Calculated properties

Within DFT (r2SCAN), NaMn3V4O12 in Im-3 is found to have a mass density of 4.92 g/cm^3, an energy relative to competing phases of 12 meV per atom, a cohesion energy of 5.61 eV atom⁻¹ and an electronic DOS g(EF) of 0.29 per eV per atom.
Within DFT (r2SCAN), Hf4CuSi4 in C2/m is found to have a mass density of 10.08 g/cm^3, an energy relative to competing phases of -10 meV per atom, a cohesion energy of 6.16 eV atom⁻¹ and an electronic DOS g(EF) of 0.32 per eV per atom.
V8N in P42/mnm was studied in DFT (r2SCAN), where its mass density equals 6.28 g/cm^3, its energy relative to competing phases equals -13 meV per atom, its cohesion energy equals 5.07 eV atom⁻¹ and its electronic DOS g(EF) equals 0.95 per eV per atom.
Within DFT (r2SCAN), La2SnTe in I41/amd is found to have a mass density of 6.16 g/cm^3, an energy relative to competing phases of -3 meV per atom, a cohesion energy of 4.78 eV atom⁻¹ and an electronic DOS g(EF) of 0.16 per eV per atom.
SrLaNiRuO6 in Pc was studied in r2SCAN+rVV10, where its mass density equals 6.70 g/cm^3, its energy relative to competing phases equals -25 meV per atom and its cohesion energy equals 5.87 eV atom⁻¹.
monoclinic Na3YCl6 in P21/c was studied in DFT (r2SCAN), where its mass density equals 2.46 g/cm^3, its energy relative to competing phases equals 8 meV per atom and its cohesion energy equals 3.83 eV atom⁻¹.
Within DFT (r2SCAN), Sc3Ti5N8 in R-3m is found to have a mass density of 5.01 g/cm^3, an energy relative to competing phases of 8 meV per atom, a cohesion energy of 6.64 eV atom⁻¹ and an electronic DOS g(EF) of 0.36 per eV per atom.
Fe10GaB3 in Fm-3m was studied in DFT (r2SCAN), where its mass density equals 7.29 g/cm^3, its energy relative to competing phases equals 103 meV per atom, its cohesion energy equals 4.95 eV atom⁻¹ and its electronic DOS g(EF) equals 0.41 per eV per atom.
Ti2AsTe2 in R-3m was studied in DFT (r2SCAN), where its mass density equals 5.91 g/cm^3, its energy relative to competing phases equals -3 meV per atom, its cohesion energy equals 4.28 eV atom⁻¹ and its electronic DOS g(EF) equals 0.45 per eV per atom.
Within DFT (r2SCAN), Ca5B4TeO14 in P4/mnc is found to have a mass density of 3.65 g/cm^3, an energy relative to competing phases of 40 meV per atom and a cohesion energy of 5.98 eV atom⁻¹.
Within rev-vdW-DF2, ScTe5 in Cmcm is found to have a mass density of 5.72 g/cm^3, an energy relative to competing phases of 54 meV per atom and an electronic DOS g(EF) of 0.29 per eV per atom.
CsLiCdTe2 in I-4m2 was studied in r2SCAN+rVV10, where its mass density equals 5.06 g/cm^3, its energy relative to competing phases equals -48 meV per atom and its cohesion energy equals 2.81 eV atom⁻¹.
Within r2SCAN+rVV10, hexagonal LaCl3 in P63/m (NSP calculation) is found to have a mass density of 3.87 g/cm^3 and a cohesion energy of 4.89 eV atom⁻¹. When LaCl3 (P63/m) is measured, the density is 3.8 g/cm³ and the cohesive energy is 4.84 eV per atom (heats of formation).
Within r2SCAN+U, RbFeSi2O6 in C2/c is found to have a mass density of 4.09 g/cm^3 and an energy relative to competing phases of 80 meV per atom.
Within DFT (r2SCAN), C36 Laves phase HfZn2 is found to have a mass density of 10.62 g/cm^3, an energy relative to competing phases of -44 meV per atom, a cohesion energy of 3.39 eV atom⁻¹ and an electronic DOS g(EF) of 0.40 per eV per atom.
CuHgTe2 in I-42d was studied in r2SCAN+rVV10, where its mass density equals 7.44 g/cm^3, its energy relative to competing phases equals 27 meV per atom, its cohesion energy equals 2.56 eV atom⁻¹ and its electronic DOS g(EF) equals 0.61 per eV per atom.
Sc4SeS3 in R-3m was studied in r2SCAN+rVV10, where its mass density equals 4.05 g/cm^3, its cohesion energy equals 5.68 eV atom⁻¹ and its electronic DOS g(EF) equals 0.483 per eV per atom.
Within r2SCAN+rVV10, chalcopyrite MgSnP2 is found to have a mass density of 3.43 g/cm^3, an energy relative to competing phases of -4 meV per atom and a cohesion energy of 3.50 eV atom⁻¹.
Within DFT (r2SCAN), Ba3Ga2Al3 in P63/mmc is found to have a mass density of 4.66 g/cm^3, an energy relative to competing phases of -10 meV per atom, a cohesion energy of 3.25 eV atom⁻¹ and an electronic DOS g(EF) of 0.43 per eV per atom.
SiSe in Cmc21 was studied in rev-vdW-DF2, where its mass density equals 3.66 g/cm^3 and its energy relative to competing phases equals 37 meV per atom.
KCuZnTe2 in I-4m2 was studied in r2SCAN+rVV10, where its mass density equals 5.30 g/cm^3, its energy relative to competing phases equals 32 meV per atom and its cohesion energy equals 2.97 eV atom⁻¹. When KCuZnTe2 (tetragonal, I4/mmm) is measured, the density is 5.172 g/cm³ (X-ray density).
Within DFT (r2SCAN), SmRu2Si2 in I4/mmm is found to have a mass density of 8.01 g/cm^3, an energy relative to competing phases of -174 meV per atom and an electronic DOS g(EF) of 0.42 per eV per atom.
Within r2SCAN+rVV10, Sb2TeSe2 in R-3m is found to have a mass density of 6.04 g/cm^3 and a cohesion energy of 2.93 eV atom⁻¹.
Within DFT (r2SCAN), Ba4Cd in I4/mmm is found to have a mass density of 3.96 g/cm^3, a cohesion energy of 2.00 eV atom⁻¹ and an electronic DOS g(EF) of 0.78 per eV per atom.